Si(001)-(2×1) slab with the remaining surface sites passivated by hydrogen, band of the antisymmetric Si-H stretch of SiH2 bonded to Cl and Sn (one mode per cell) at the reacting site after the step SiH2Cl2(g) → SiH2Cl* + Cl* (at the two atoms of one dimer (bare Si and bare Sn)), cell area 2.4 nm² / rev-vdW-DF2 (remark: the product may have lower forms) / mean bond length ⟨r⟩ of the stretching bonds 1.494 Å
added La atom in a-La2O3, electron chemical potential at midgap / DD-PBE0 on r²SCAN geometries (remark: not checked against measurements; a learned potential made the glass) / q of the most stable charge state 3 e
aqueous [Al(C3H2O4)2(H2O)2]⁻ ion, octahedral, singlet, ligand bound by 4 carboxyl O; ligand, in any protonation state: malonate / ωB97M-V/SMD//B3LYP-D4 with 12 explicit outer waters / sum of IAO charges on the outer-shell water molecules -0.14 e
Cu (space group Fm-3m), Ti-N pair (Ti on Cu's site and interstitial N), 108-site supercell / DFT-r2SCAN (remark: not checked against measurements) / binding energy (most stable structure identified, positive for attraction and negative for repulsion) 1.474 eV